Calculated properties

Ba3V2O7 in I4/mmm, spins alternating (100) planes
functional: PBEsol
density of states within about 0.4 eV of the Fermi level: 0.342 states/eV per atom
largest spin moment on one atom: 0.214 μB

NbPdSi in Pnma, no. 62, +1% biaxial strain in the (001) plane
functional: PBEsol
density of states within about 0.4 eV of the Fermi level: 0.567 states/eV per atom
energy relative to the unstrained cell: 3.060 meV/atom
mean in-plane stress, positive in tension: 3.318 GPa

Y5NbZn6 in Immm, no. 71
functional: r²SCAN
density of states within about 0.4 eV of the Fermi level: 0.734 states/eV per atom

CrCo in Pm-3m, on the lattice of CrAl
functional: PBEsol
density of states within about 0.4 eV of the Fermi level: 1.943 states/eV per atom
spin polarisation near the Fermi level: -25.70 %
shear modulus (Hill average): 22.43 GPa
Young's modulus (Hill average): 56.76 GPa
largest spin moment on one atom: 2.571 μB
Poisson's ratio (Hill average): 0.265

Sr3Ag2Zn2Sb4 in P-3m1, no. 164, +6.75% shear strain between [1-100] and [0001]
functional: HSE06
density of states within about 0.4 eV of the Fermi level: 0.030 states/eV per atom

La8Pt2Se2TeS3 in C2/m, no. 12, -0.75% biaxial strain in the (100) plane
functional: PBEsol
density of states within about 0.4 eV of the Fermi level: 0.636 states/eV per atom
energy relative to the unstrained cell: 1.615 meV/atom
mean in-plane stress, positive in tension: -1.408 GPa

Cu6Fe2SnS8 in P-4m2, no. 115, +3% biaxial strain in the (001) plane, other dimensions held
functional: PBEsol
remark: not the ground state
density of states within about 0.4 eV of the Fermi level: 0.462 states/eV per atom
spin polarisation near the Fermi level: 26.93 %
largest spin moment on one atom: 2.257 μB
energy relative to the unstrained cell: 16.42 meV/atom
mean in-plane stress, positive in tension: 4.867 GPa

Sc4CuAuAg6 in I4mm
functional: vdW-DF3-opt1
density of states within about 0.4 eV of the Fermi level: 0.383 states/eV per atom

TaV2Rh3Ni6 in C2/m, no. 12, +1.5% biaxial strain in the (100) plane
functional: HSE06
density of states within about 0.4 eV of the Fermi level: 0.460 states/eV per atom
energy relative to the unstrained cell: 7.996 meV/atom
mean in-plane stress, positive in tension: 6.879 GPa

Nb2WSi3C6 in P3m1, no. 156, +2% uniaxial strain along [1-100]
functional: PBEsol
density of states within about 0.4 eV of the Fermi level: 0.279 states/eV per atom
energy relative to the unstrained cell: 4.072 meV/atom
uniaxial stress, positive in tension: 5.598 GPa

hexagonal Laves phase PuOs2
functional: TASK
remark: doubtful
density of states within about 0.4 eV of the Fermi level: 1.491 states/eV per atom
spin polarisation near the Fermi level: 49.91 %
largest spin moment on one atom: 5.201 μB

VTaSe4 in P2/c, no. 13
functional: PBEsol
remark: doubtful: the cells may be in different spin or electronic states, so their differences needn't come from the stated change
density of states within about 0.4 eV of the Fermi level: 0.623 states/eV per atom

Re13Fe3 in Amm2, no. 38, on the lattice of Mn13Fe3
functional: r²SCAN
density of states within about 0.4 eV of the Fermi level: 0.702 states/eV per atom

W in I4/mmm, no. 139
functional: HSEsol
density of states within about 0.4 eV of the Fermi level: 0.494 states/eV per atom

Co2Ni3Si10 in Immm, no. 71, +2.4% biaxial strain in the (001) plane, other dimensions held
functional: revTPSS
density of states within about 0.4 eV of the Fermi level: 0.200 states/eV per atom

Mn2Pt2Ni7 in C2/m
functional: PBEsol
density of states within about 0.4 eV of the Fermi level: 1.346 states/eV per atom
spin polarisation near the Fermi level: -9.03 %
largest spin moment on one atom: 3.093 μB